Calculated properties

r²SCAN ΔSCF run on 4H-SiC, beryllium–fluorine defect pair (BeSi–FC), 4H polytype, charge -1, on the C site with 4 Si at 1.89 Å and the Si site with 4 C at 1.89 to 1.90 Å, atom: Be with 3 C at 1.81 to 1.86 Å and 1 F at 1.93 Å, part of the defect (remark: such values missed their lab check, which had only other elements; functionals differ on Be's initial-state shifts) finished: Be 1s initial-state CLS vs. Be_Si (q = -2) = 0.95 eV, final-state contribution to the Be 1s core-level shift relative to Be on the Si site in charge state -2 = 0.37 eV
r²SCAN ΔSCF run on CuAu-I ordered InGaAs2 (P-4m2), Be on Ga's site next to interstitial H, In and Ga in alternate (001) planes (the real alloy is mostly random), charge 0, atom: Be with 3 As at 2.22 to 2.25 Å, part of the defect (remark: such values missed their lab check, which had only other elements; one k-point can split like atoms by about 0.3 eV; functionals differ on Be's initial-state shifts) finished: Be 1s initial-state CLS vs. Be_Ga (q = -1) = 0.43 eV, final-state contribution to the Be 1s core-level shift relative to Be on the Ga site in charge state -1 = 0.16 eV